First-principles data

According to r2SCAN meta-GGA, cubic Y₂Ru₂O₇ (space group Fd-3m, #227) (temp. 300 K) has a lattice thermal conductivity of 6.7 W/m·K, an isotopically pure κph of 6.7 W/m·K, a lattice thermal conductivity at a grain size of 100 nm of 3.6 W/m·K, a thermal diffusivity of the lattice of 2.5 mm²/s, an isochoric volumetric heat capacity of 2.70 MJ/(m³ K) and a heat-capacity-weighted anharmonic linewidth-to-frequency ratio in percent of 2.8.
At the r2SCAN+rVV10 level, AuAl5Te8 (space group P-42m) (at 300 K) shows a lattice thermal conductivity along the a axis of 1.5 W/m·K, a b-direction phonon thermal conductivity kph of 1.5 W/m·K and a phonon thermal conductivity parallel to c of 0.45 W/m·K.
According to r2SCAN+rVV10, tetragonal BeIn₂Se₄ (space group I-42m, #121) (temp. 600 K) has a lattice thermal conductivity along the a axis of 3.0 W/m·K, a b-direction phonon thermal conductivity kph of 3.0 W/m·K and a phonon thermal conductivity parallel to c of 3.5 W/m·K.
According to r2SCAN meta-GGA, tetragonal LiBaAgGeS₄ (space group I-4, #82) (temp. 300 K) has a lattice thermal conductivity along the a axis of 1.1 W/m·K, a b-direction phonon thermal conductivity kph of 1.1 W/m·K and a phonon thermal conductivity parallel to c of 1.1 W/m·K.
According to r2SCAN+U, monoclinic Ba₃CaMo₂O₉ (space group C2, #5) (temp. 600 K) has a lattice thermal conductivity of 1.5 W/m·K, an isotopically pure κph of 1.6 W/m·K, a lattice thermal conductivity at a grain size of 100 nm of 1.4 W/m·K, a thermal diffusivity of the lattice of 0.57 mm²/s, an isochoric volumetric heat capacity of 2.70 MJ/(m³ K) and a heat-capacity-weighted anharmonic linewidth-to-frequency ratio in percent of 7.0.
According to r2SCAN meta-GGA, orthorhombic FeSeS (space group Pmn2₁, #31) (temp. 300 K) has a lattice thermal conductivity of 26 W/m·K, an isotopically pure κph of 29 W/m·K, a lattice thermal conductivity at a grain size of 100 nm of 15 W/m·K, a thermal diffusivity of the lattice of 11 mm²/s, an isochoric volumetric heat capacity of 2.40 MJ/(m³ K) and a heat-capacity-weighted anharmonic linewidth-to-frequency ratio in percent of 0.25.
According to r2SCAN meta-GGA, tetragonal BeZnGe₂As₄ (space group I-42m, #121) (temp. 600 K) has a lattice thermal conductivity of 13 W/m·K, an isotopically pure κph of 13 W/m·K, a lattice thermal conductivity at a grain size of 100 nm of 6.2 W/m·K, a thermal diffusivity of the lattice of 6.8 mm²/s, an isochoric volumetric heat capacity of 1.91 MJ/(m³ K) and a heat-capacity-weighted anharmonic linewidth-to-frequency ratio in percent of 1.2.
At the r2SCAN+U level, triclinic SrMgNi(PO₄)₂ (space group P-1, #2) (temp. 300 K) shows a lattice thermal conductivity of 2.7 W/m·K, an isotopically pure κph of 2.7 W/m·K, a lattice thermal conductivity at a grain size of 100 nm of 2.1 W/m·K, a thermal diffusivity of the lattice of 1.1 mm²/s, an isochoric volumetric heat capacity of 2.39 MJ/(m³ K) and a heat-capacity-weighted anharmonic linewidth-to-frequency ratio in percent of 2.8.